Simulation summary

r2SCAN+rVV10 predicts that Ba3Ni (Cmmm) has a heat of formation of 0.10 eV/atom. HSE06+D3(BJ) predicts that Ta<sub>2</sub>PtS<sub>2</sub>Se<sub>4</sub> (P3m1, No. 156) (remark: doubtful: it includes the strain energy of another functional's geometry) has a heat of formation of -0.53 eV/atom. PBEsol predicts that GaZnMg (P6<sub>3</sub>/mmc, No. 194) has a heat of formation of -0.11 eV/atom. PET-MAD-S 1.6+D3(BJ) (machine-learned potential) predicts that Zn<sub>2</sub>Cd<sub>2</sub>S<sub>3</sub>Se (R3m, No. 160) has a heat of formation of -0.88 eV/atom. HSE06 gives V<sub>2</sub>NbS<sub>5</sub>Se (P3m1, No. 156) (remark: doubtful: it includes the strain energy of another functional's geometry) a heat of formation of -1.00 eV/atom. r²SCAN gives Os<sub>2</sub>YGe<sub>2</sub> (I4/mmm, No. 139) a heat of formation of -0.44 eV/atom. vdW-DF3-opt2 predicts that Au<sub>2</sub>PdF<sub>5</sub> (C2/m, No. 12) (remark: doubtful: it includes the strain energy of another functional's geometry) has a heat of formation of -0.89 eV/atom. r2SCAN+D3(BJ)-ATM predicts that C<sub>5</sub>H<sub>4</sub>N<sub>2</sub>S<sub>2</sub> (P2<sub>1</sub>/m, No. 11) has a heat of formation of 0.04 eV/atom. PBEsol predicts that Bi<sub>2</sub>CdMgLi<sub>2</sub> (P-4m2, No. 115) has a heat of formation of -0.34 eV/atom. AM05 gives Y2Ag4In3 (P-3m1) (remark: doubtful: it includes the strain energy of another functional's geometry) a heat of formation of -0.32 eV/atom. MACE-MPA-0 (machine-learned potential) gives CaSrSc4O8 (P-31m) a heat of formation of -3.25 eV/atom. SevenNet-l3i5 (machine-learned potential) predicts that CuY<sub>2</sub>Ge<sub>6</sub> (Amm2, No. 38) has a heat of formation of -0.44 eV/atom.